Simulation summary

tetragonal TiMo₂ [I4/mmm], Zr_Ti, on 1 of 9 sublattice sites by r²SCAN+SOC → mean density of states in a window of roughly ±0.4 eV centred on E_F 0.844 states/eV per atom
orthorhombic Y₂Pt [Pnma], Au_Pt, on 1 of 8 sublattice sites by PBEsol → mean density of states in a window of roughly ±0.4 eV centred on E_F 0.927 states/eV per atom
BaPdCuSb2 [P4/nmm], neutral Cu-on-Sb antisite (5-fold site), 30-atom cell by r²SCAN+SOC → mean density of states in a window of roughly ±0.4 eV centred on E_F 0.389 states/eV per atom
cubic Pd₇Al [Fm3̄m] by mBEEF → mean density of states in a window of roughly ±0.4 eV centred on E_F 1.102 states/eV per atom